PdHf2Si2 (Immm), Al dopant on a Si site, substitution level 1/16; HSE06; substitution energy E_sub 1.0 eV
PdSrSi (P2_13), Pt dopant on a Pd site, substitution level 1/16; r2SCAN; substitution energy E_sub -0.9 eV
GaAuZr (Pnma), Pb dopant on a Ga site, substitution level 1/8; r²SCAN+rVV10 (remark: doubtful: it includes the strain energy of another functional's geometry); substitution energy E_sub 1.6 eV
VTa2O6 (P4_2/mnm), Ga dopant on a vanadium site, substitution level 1/4; PBEsol (remark: not the ground state); substitution energy E_sub 1.4 eV
A15 W, Si at a substitutional site (12-fold site), substitution level 1/32; PET-OMat-S (machine-learned potential); substitution energy E_sub -0.5 eV
Ga2Pt2Ba (I4/mmm), La dopant on a Ba site, substitution level 1/5; PET-MAD-S 1.6 (machine-learned potential); substitution energy E_sub -0.8 eV
La2BaO4 (Fd-3m), Hf dopant on a La site, substitution level 1/8; r2SCAN (remark: doubtful: it includes the strain energy of another functional's geometry); substitution energy E_sub 0.8 eV
Pt5SSe5Te4 (P3m1), Bi substituting for Se (site 2 of 5), 1 in 15; r²SCAN-L (remark: doubtful: it includes the strain energy of another functional's geometry); substitution energy E_sub 0.0 eV
Al5Mn (P2_1/m), Sn dopant on an Al site (site 4 of 4), substitution level 1/30; PBEsol; substitution energy E_sub 0.2 eV
ordered GaSe0.75S0.25 (Pmc2_1), As dopant on a Se site (site 3 of 3), substitution level 1/12; rev-vdW-DF2 (remark: doubtful: it includes the strain energy of another functional's geometry); substitution energy E_sub 1.6 eV
Cu3Au-type Pt3Ti, Bi dopant on a Pt site, substitution level 1/24; HSE06; substitution energy E_sub 4.3 eV
ordered Cd0.2Hg0.8Se0.4Te0.6 (F222), Bi dopant on a Te site (next to 4 Hg), substitution level 1/9; HSE06 (remark: doubtful: it includes the strain energy of another functional's geometry); substitution energy E_sub 1.7 eV
SnGa2MgAs4 (I-42m), Al dopant on a Ga site, substitution level 1/8; mBEEF (remark: doubtful: it includes the strain energy of another functional's geometry); substitution energy E_sub -0.5 eV
Pb5Mg2Se7 (P-1), Au dopant on a Mg site, substitution level 1/4; PET-OMAD-S (machine-learned potential); substitution energy E_sub 2.9 eV
ordered Ba0.5Sr0.5RuO3 (I-42m), Bi dopant on a Ru site, substitution level 1/6; optB88-vdW (remark: doubtful: it includes the strain energy of another functional's geometry); substitution energy E_sub 0.8 eV
ScSb3S6 (P2_1/m), La dopant on a Sc site, substitution level 1/4; r²SCAN+D3(BJ); substitution energy E_sub -1.1 eV
FeCrW (Imma), Nb dopant on a W site, substitution level 1/12; HSE06; substitution energy E_sub -0.4 eV
Sn2Ni3 (C2/m), Al dopant on a Sn site (6-fold site), substitution level 1/12; LDA (remark: doubtful: it includes the strain energy of another functional's geometry); substitution energy E_sub -0.7 eV
AlIn3Sc2N6 (P2/m), P dopant on a N site (next to 2 Al, 3 In and 1 Sc), substitution level 1/12; WC (remark: doubtful: it includes the strain energy of another functional's geometry); substitution energy E_sub 2.8 eV
Ga2Ni4La2Ca (C2/m), Cu dopant on a Ni site (4-fold site), substitution level 1/12; MACE-MPA-0 (machine-learned potential); substitution energy E_sub 0.4 eV
Cs2SnBr2Cl4 (I4/mmm), I substituting for Br, 1 in 8; HSE06 (remark: doubtful: it includes the strain energy of another functional's geometry); substitution energy E_sub 0.5 eV
SnTa3 (P4/mmm), Bi dopant on a Sn site, substitution level 1/8; r2SCAN; substitution energy E_sub 1.4 eV
ScRh3B4 (P63/m), Mg substituting for Sc, 1 in 4; r2SCAN; substitution energy E_sub 2.1 eV
NiHf3Si3 (C2/m), Fe dopant on a Ni site, substitution level 1/6; SevenNet-l3i5 (machine-learned potential); substitution energy E_sub 0.2 eV
Sc7Cl12 (R-3), In dopant on a Sc site (6-fold site), substitution level 1/14; r2SCAN; substitution energy E_sub 2.2 eV
beta-Mn-type Al2Mo3C, Cd dopant on a Mo site, substitution level 1/12; OFR2 (remark: doubtful: it includes the strain energy of another functional's geometry); substitution energy E_sub 2.0 eV
Al3Fe (P4_2/mnm), Os dopant on a Fe site, substitution level 1/8; LDA (remark: doubtful: it includes the strain energy of another functional's geometry); substitution energy E_sub 0.2 eV
YSi2 (P6/mmm), In substituting for Y, 1 in 8; HSE06; substitution energy E_sub 3.8 eV
Mo2CoNiSi2 (R3m), Sb substituting for Si (4-fold site), 1 in 8; vdW-DF2 (remark: doubtful: it includes the strain energy of another functional's geometry); substitution energy E_sub 0.9 eV
γ-Nb5Si3, Sc dopant on a Nb site (8-fold site), substitution level 1/20; r²SCAN+rVV10; substitution energy E_sub 0.4 eV
Sb2Se2Te (R3m), S dopant on a Te site, substitution level 1/7; MS1 (remark: doubtful: it includes the strain energy of another functional's geometry); substitution energy E_sub 0.0 eV
Nb2MoSe2Te4 (P3m1), P substituting for Se (site 1 of 2), 1 in 8; rVV10 (remark: doubtful: the cells may differ in a second way, such as a distortion that only some of them made, so their differences needn't come from the stated change); substitution energy E_sub 0.9 eV